gas-phase dissociation GaMe(OMe)⁺ → GaMe + OCH3⁺ (rearranged) by ωB97M-V//ωB97X-D3(BJ) (remark: not checked against measurements) -> dissociation energy at 0 K 2.81 eV
Mn(EtCp)2 adsorbed on hydroxylated α-Al2O3(0001), with 15.3 bridging OH per nm², undissociated, 0.73 molecules/nm² by r²SCAN+rVV10 -> distortion energy of the surface on adsorption 0.01 eV, adsorbate distortion energy 0.04 eV, ΔE_int of the deformed adsorbate and slab -1.07 eV, nonlocal vdW term of the adsorption energy -0.65 eV
amorphous indium gallium zinc oxide with an atomic ratio of In:Ga:Zn = 1:3:2, O atom (neighbours Ga at 1.84 Å (which has 4 O), Ga at 1.85 Å (4 O), Zn at 1.97 Å (4 O)), defect-free, melt-quenched sample 2 by HSE06 ΔSCF on r²SCAN geometries (remark: not checked against measurements; a learned potential made the glass) -> ΔBE(O 1s) relative to the O mean in the defect-free film 0.59 eV
rearranged form of amorphous Si3N4 with NH2 and NH, one impact of a neutral 25 eV Ar atom, incident along the normal, on a line that passes 1.12 Å from N 4.2 Å below the top and 0.41 Å from Si 5.2 Å below the top, slab at 0 K, at the moment of the greatest force on the projectile by PBEsol on r²SCAN geometries (remark: not checked against measurements; one trajectory, not a mean; a learned potential made the glass) -> potential energy with respect to the substrate at rest and the projectile at infinite separation 7.72 eV
methylated a-SiO2 slab modeling SiOCH, bearing 2.8 Si-CH3 groups and 1.4 OH groups per nm², reaction C-H* + RuO4 → C-(RuO4·H)* at a full inhibitor layer of (dimethylamino)dimethyl(octyl)silane (bound by SiMe2(nOct)(NMe2) + H* → SiC10H23* + C2H7N; 0.7 per nm²), in-plane cell area 1.45 nm², pressure of the gas 10 Pa by transition-state theory on r²SCAN+rVV10 (remark: not checked against measurements; an unconfirmed saddle; one patch of a glass that a learned potential made; the slab may have a lower form; with estimated vibrations) -> log10(A / s⁻¹) for the reaction from the adsorbed state at 250 °C 11.8, log k (base 10, k in s⁻¹) for the surface reaction from the adsorbed state at 250 °C 1.2
wurtzite BeO (space group P6_3mc) by r2SCAN meta-GGA -> upper edge of the phonon spectrum (224-site supercell, LO-TO splitting neglected) 1090 cm⁻¹
inward diffusion of N at the Si-terminated MnP-type RhSi(011) surface, axes b < a < c, 1.3 N atoms/nm², from its most stable site up to 2.15 Å deep to that 2.15 to 4.3 Å deep by r²SCAN+rVV10 on rescaled rev-vdW-DF2 geometries (remark: not checked against measurements; a whole plane shifted sideways, so it may depend on the slab's size) -> overall barrier height excluding zero-point energy 1.63 eV
wurtzite ZnO (space group P63mc), Cu on Zn's site next to N on O's site, charge +2, spin 1, about Cs symmetry, nucleus: Cu with 2 O at 1.85 Å and 1 N at 1.87 Å, part of the defect, 1.87 Å from the atom with the most spin by PBEsol on HSE06 geometries -> spin-up minus spin-down electron count in the atom's Voronoi cell 0.423 electrons
monoclinic ZrO2 (space group P21/c), vacancy of O next to a vacancy of O, charge +1, spin 1/2, on the O site with 4 Zr at a mean 2.21 Å and the O site with 3 Zr at a mean 2.09 Å, about C1 symmetry, nucleus: Zr with 7 O at 2.06 to 2.27 Å, 3.41 Å from the atom with the most spin by DD-PBE0 on HSE06 geometries (remark: hardly checked against measurements for such a metal; much of the isotropic part may be the PAW potential's error; the isotropic part is numerically unsure by about 3 MHz; the orbital term is left out, and may be large; the isotropic part lacks core polarization) -> a_iso(⁹¹Zr) -6.83 MHz
cubic Al2Pt (space group Fm-3m), hydrogen interstitial, H absorbed from H2 gas into its preferred site, coordinated to 1 Pt by PBEsol on rescaled r²SCAN geometries (remark: not checked against measurements) -> solution energy without ZPE correction 0.47 eV, energy of solution corrected for zero-point vibrations using r2SCAN frequencies 0.50 eV
As-doped 4H-SiC (P6₃mc, 1.3×10²¹ cm⁻³, 2.78% of C sites substituted), charge-neutral periodic doping, hexagonal site bonded to 4 silicon atoms, cell fixed to the undoped r2SCAN lattice, dopant site symmetry 3m, no spin-orbit interaction by HSE06 on r²SCAN geometries (remark: not checked against measurements; another form is close in energy, and other methods may prefer it) -> Fermi level relative to the conduction band minimum in the rigid-band model of the undoped host with the same number of electrons 0.377 eV, electronic density of states at EF from the undoped band structure, rigidly filled with the same number of conduction electrons 7.6e+21 per eV per cm³
(100) HfF4, reaction Hf* + 4 F* + Hacac(g) → Hf vacancy + HfF3(acac)(g) + HF(g) at a top Hf atom (originally bonded to 6 F), surface area of 1.52 nm² per cell by rev-vdW-DF2//r²SCAN+rVV10 (remark: r2SCAN+rVV10 missed its lab check on which materials etch) -> overall reaction energy, normalised to the number of atoms removed 2.52 eV
a free-standing (101) film of 4 cation layers cut from anatase (I41/amd) TiO2, 2×1 cell, with 4 HF taken up on each face per 39 Å² cell by one-shot HSE06 on r²SCAN+rVV10 orbitals and geometries (remark: not checked against measurements; some molecules are loosely bound and turn easily; sensitive to the arrangement of H; one-shot gaps come out too wide in this compound; the k-mesh can miss a band edge) -> electron affinity (EA) at the higher-vacuum-level face 5.22 eV, E_vac − E_CBM on the side where the vacuum level is lower 4.76 eV, theoretical band gap Eg (counting any surface states) 4.32 eV
freestanding GaN thin film with (11-20) orientation and 10 cation layers derived from the wurtzite structure (P63mc), after adsorption of 4 H2O per 29 Å² on each of the two surfaces by r²SCAN+rVV10 (remark: this method missed its lab check) -> surface energy σ (mean of both faces, relative to the crystal and free H2O at 0 K) -1.56 J m⁻², E_ads per H2O on the clean slab (negative if exothermic) -1.677 eV
bixbyite In2O3 (space group Ia-3), Er on In's site, C2-symmetric In site, neutral, 1e20 defects/cm³ by r²SCAN + T-matrix and Boltzmann transport (remark: this method missed its lab check) -> mean defect scattering rate of 0.5 THz phonons 0.0052 ns⁻¹, mean defect scattering rate of 1 THz phonons 0.095 ns⁻¹, mean defect scattering rate of 1.5 THz phonons 0.62 ns⁻¹, mean defect scattering rate of 2 THz phonons 2.9 ns⁻¹, mean defect scattering rate of 3 THz phonons 20 ns⁻¹, mean defect scattering rate of 4 THz phonons 23 ns⁻¹
the reaction AlH(CH3)2Br* → Al(CH3)2Br* + H* on Al-terminated Al3Ta(110) by optB88-vdW//rev-vdW-DF2 (remark: the same calculation in rev-vdW-DF2 missed its lab check) -> forward barrier Ea,fwd, referenced to the adsorbed reactant 0.55 eV
SiF on Si-terminated Mo5Si3(110) by rev-vdW-DF2 -> Bader net charge Q_ads -0.06 e, ΔWF on adsorption, 1.01 nm² per adsorbate 0.09 eV, maximum harmonic vibrational wavenumber of the adsorbate 861 cm⁻¹
Cd-doped zinc-blende ZnO (16.7% of cations replaced), relaxed lattice parameters and positions (zero stress), one Zn40Cd8O48 SQS, no configurational averaging by r²SCAN+rVV10 (remark: the same calculation in HSE06 missed its lab check) -> theoretical band gap Eg (counting any defect levels) 0.79 eV
CH2NH2* → CH2* + NH2* on Mo(111) by rev-vdW-DF2 (remark: this method missed its lab check) -> forward barrier Ea,fwd, referenced to the adsorbed reactant 0.85 eV
initially clean Si(100)-p(2×2) (asymmetric dimers) with 6.8 HF/nm² added, recoil ejection of F from the surface, individual trajectory of fluorine recoiling perpendicularly outward from the very top of the slab, initial kinetic energy 8.629 eV, 1 F–Si bond to the surface, 0 K, 1.18 nm² cell by r²SCAN molecular dynamics -> potential energy change at 5.96 fs 1.64 eV, potential energy change at 12.88 fs 3.50 eV, potential energy change at 21.25 fs 4.83 eV, potential energy change at 30.25 fs 5.71 eV, potential energy change at 42.25 fs 6.45 eV, potential energy change at 57.25 fs 6.91 eV
wurtzite AlN (space group P6_3mc), iridium on the aluminum site, defect charge +2, conc. 1E20 cm-3, w/o free-carrier scattering, directional avg. by PBEsol (partly with r²SCAN force constants) + T-matrix and Boltzmann transport (remark: the same calculation in r2SCAN missed its lab check on dopants that give free carriers; the defect's scattering is probably a little low; from a small supercell, whose images affect the defect strongly) -> κph at T = 200 K 108 W/(m·K), κph at T = 400 K 76.2 W/(m·K), κph at T = 600 K 58.5 W/(m·K)
monoclinic (P21/c) HfO2 with La on 6.25% of the cation sites, Y on 6.25% of the cation sites and compensating vacancies on 3.12% of the O sites, stress-free, one quasi-random Hf28La2Y2O62 cell by r2SCAN meta-GGA -> orientationally averaged static dielectric constant, clamped cell 19.0, minimum principal value of the static relative permittivity tensor at fixed strain 16.2, intermediate principal value of the clamped static dielectric tensor 19.7, highest principal component of the static clamped-strain permittivity 21.0
cubic C (space group Fd-3m), germanium at a substitutional site next to oxygen at a substitutional site, most stable geometry for each charge state by HSE06 hybrid DFT -> minimum principal component of the elastic dipole tensor for q = 0 (positive = expansive) 10.5 eV, median of the three elastic dipole tensor eigenvalues for the defect with charge 0 (positive when the crystal tends to expand) 33.1 eV, highest principal component of the elastic dipole tensor, P_max (charge state 0, positive for expansion of the host) 64.5 eV
CH3Cl on Al-terminated RuAl(100) by detailed balance with unit sticking on r²SCAN+rVV10//rev-vdW-DF2 (remark: the same calculation in rev-vdW-DF2 missed its lab check on binding energies) -> log10 k_des(200 °C) in s⁻¹ 10.8, log10 k_des(300 °C) in s⁻¹ 11.3, log10 k_des(400 °C) in s⁻¹ 11.7